Simulation summary

Task: estimate the r2SCAN+rVV10 result for pyridine adsorbed on amorphous SiO2 with 4.1 Si-CH3 per nm² (undissociated, 0.69 molecules/nm²) (remark: one small patch, and a learned potential made the glass).
Answer: deformation energy of the surface 0.04 eV, deformation energy of the adsorbate 0.00 eV, interaction energy of the deformed adsorbate and surface -0.66 eV and nonlocal dispersion term of the adsorption energy -0.48 eV

Q: What does r2SCAN+rVV10 give for SiH2 adsorbed on TiN(111), with a full layer of NH in the places of the next N (coverage 1.08 per nm², intact) (remark: an idealized termination)?
A: The deformation energy of the surface is 2.82 eV, the deformation energy of the adsorbate is 0.10 eV, the interaction energy of the deformed adsorbate and surface is -6.07 eV, the nonlocal dispersion term of the adsorption energy is -0.22 eV, the zero-point energy change on adsorption is 0.22 eV and the highest harmonic wavenumber of the adsorbate is 2143 cm-1.

Task: estimate the r2SCAN+rVV10 result for NMe3 adsorbed on amorphous Al2O3 with 7.2 OH per nm² (undissociated, 0.90 molecules/nm²) (remark: one small patch, and a learned potential made the glass; the surface is metastable, as it has a lower form).
Answer: deformation energy of the surface 0.77 eV, deformation energy of the adsorbate 0.08 eV, interaction energy of the deformed adsorbate and surface -2.26 eV and nonlocal dispersion term of the adsorption energy -0.36 eV

Task: estimate the r2SCAN+rVV10 result for PCl3 on the 2×1 Si(100) surface, each dimer half OH- and half H-terminated, with the OH ends all on one side of the row (undissociated, 0.85 molecules/nm²) (remark: at best metastable, as a reacted form is lower in r2SCAN+rVV10).
Answer: deformation energy of the surface 0.02 eV, deformation energy of the adsorbate 0.01 eV, interaction energy of the deformed adsorbate and surface -0.48 eV, nonlocal dispersion term of the adsorption energy -0.26 eV, zero-point energy change on adsorption 0.02 eV and highest harmonic wavenumber of the adsorbate 491 cm-1

Task: estimate the r2SCAN+rVV10 result for HexSH adsorbed on amorphous HfO2 with 6.7 OH per nm² (undissociated, 0.84 molecules/nm²) (remark: one small patch, and a learned potential made the glass).
Answer: deformation energy of the surface 0.15 eV, deformation energy of the adsorbate 0.09 eV, interaction energy of the deformed adsorbate and surface -1.47 eV and nonlocal dispersion term of the adsorption energy -0.64 eV

Task: estimate the r2SCAN+rVV10 result for benzaldehyde adsorbed on Ru(0001), with a full layer of H in fcc hollows (undissociated, 0.99 molecules/nm²).
Answer: deformation energy of the surface 0.00 eV, deformation energy of the adsorbate 0.00 eV, interaction energy of the deformed adsorbate and surface -0.69 eV and nonlocal dispersion term of the adsorption energy -0.52 eV

Task: estimate the r2SCAN+rVV10 result for CO2 at the β-Si3N4(0001) surface with F and NH densities of 6.0 and 6.0 per nm² (undissociated, 0.67 molecules/nm²).
Answer: deformation energy of the surface 0.01 eV, deformation energy of the adsorbate 0.00 eV, interaction energy of the deformed adsorbate and surface -0.28 eV, nonlocal dispersion term of the adsorption energy -0.13 eV, zero-point energy change on adsorption 0.02 eV and highest harmonic wavenumber of the adsorbate 2409 cm-1

Q: What does r2SCAN+rVV10 give for atomic Cl adsorbed on hydroxylated rutile SnO2(110), with 4.7 terminal OH and 4.7 bridging OH per nm² (coverage of 0.78 nm⁻²)?
A: The deformation energy of the surface is 0.58 eV, the interaction energy of the deformed adsorbate and surface is -1.31 eV, the nonlocal dispersion term of the adsorption energy is -0.11 eV, the zero-point energy change on adsorption is 0.03 eV and the highest harmonic wavenumber of the adsorbate is 185 cm-1.

Q: What does r2SCAN+rVV10 give for HfCp(NMe2)3 adsorbed on bare anatase TiO2(101) (undissociated, 0.52 molecules/nm²) (remark: the gap nearly closes, so it's sensitive to the cell and method)?
A: The deformation energy of the surface is 1.04 eV, the deformation energy of the adsorbate is 1.74 eV, the interaction energy of the deformed adsorbate and surface is -4.37 eV and the nonlocal dispersion term of the adsorption energy is -0.91 eV.

Q: What does r2SCAN+rVV10 give for CF4 on clean Ta-terminated θ-TaN(0001) (undissociated, 1.12 molecules/nm²) (remark: the surface is metastable, as it has a lower form)?
A: The deformation energy of the surface is 0.00 eV, the deformation energy of the adsorbate is 0.00 eV, the interaction energy of the deformed adsorbate and surface is -0.20 eV, the nonlocal dispersion term of the adsorption energy is -0.16 eV, the zero-point energy change on adsorption is 0.01 eV and the highest harmonic wavenumber of the adsorbate is 1244 cm-1.

Q: What does r2SCAN+rVV10 give for SiMe2(NMe2)2 adsorbed on a free monolayer of h-BN (undissociated, 0.74 molecules/nm²)?
A: The deformation energy of the surface is 0.01 eV, the deformation energy of the adsorbate is 0.05 eV, the interaction energy of the deformed adsorbate and surface is -0.55 eV and the nonlocal dispersion term of the adsorption energy is -0.38 eV.

Q: What does r2SCAN+rVV10 give for ZnEt2 adsorbed on fluorinated monoclinic ZrO2(-111), with 18.0 F per nm² (undissociated, 0.75 molecules/nm²) (remark: the surface is metastable, as it has a lower form; a bond of the surface opens)?
A: The deformation energy of the surface is 0.30 eV, the deformation energy of the adsorbate is 0.07 eV, the interaction energy of the deformed adsorbate and surface is -1.02 eV and the nonlocal dispersion term of the adsorption energy is -0.44 eV.